Computed values

Q: What does r2SCAN give for Hf4Nb3C6 [R-3m]?
A: The calculated band gap E_g is 0.0 eV.

Task: estimate the rVV10 result for orthorhombic ordered VS0.5Se1.5 [#25].
Answer: length of lattice vector a 3.335 Å, unit-cell edge length b 12.62 Å, lattice parameter c 5.777 Å, volumetric mass density 5.065 g/cm3 and ⟨d_NN⟩ 2.475 Å

Task: estimate the r2SCAN result for orthorhombic Ag2CuSbSe4 [#38].
Answer: D(E) averaged from about 0.4 eV below to about 0.4 eV above E_F 0.493 states/eV per atom

Task: estimate the optB88-vdW result for tetragonal intermetallic Hf2VIn [#123] (ε_biax = +1% in the (001) plane).
Answer: D(E) averaged from about 0.2 eV below to about 0.2 eV above E_F 1.113 states/eV per atom and average Fermi velocity 2.699 10⁵ m/s

Task: estimate the PBEsol result for tetragonal Ca2HfO4 (calcium hafnium oxide) [#139].
Answer: calculated band gap E_g 3.5 eV

Task: estimate the r2SCAN+D3(BJ) result for triclinic O11Sc2Si4 [#2] (P = 1.5 GPa).
Answer: length of lattice vector a 5.264 Å, unit-cell edge length b 5.274 Å, lattice parameter c 9.667 Å, volumetric mass density 2.653 g/cm3, ⟨d_NN⟩ 1.661 Å and shortest bond length from O to its first coordination sphere 1.619 Å

Task: estimate the r2SCAN result for InAlPSb [P21/m].
Answer: D(E) averaged from about 0.2 eV below to about 0.2 eV above E_F 0.280 states/eV per atom

Task: estimate the PBEsol result for monoclinic PbLaAlS4 (lead lanthanum aluminum sulfide) [#11] (same cell size and shape as BaLaAlS4) (remark: doubtful).
Answer: conduction-band effective mass 0.69 m_e